{"compound": "NaIn3P2Se2", "space_group": "P-4m2", "method": "HSE", "lattice constant a [Å]": 4.188, "lattice constant c [Å]": 12.84, "density [g/cm³]": 4.329, "mean distance to the nearest neighbour [Å]": 2.605}
{"compound": "MgZrTeO6", "space_group": "P312", "system": "+3% biaxial strain in the (11-20) plane, other dimensions held", "method": "DD-RSH-CAM", "theoretical smallest direct gap [eV]": 5.886}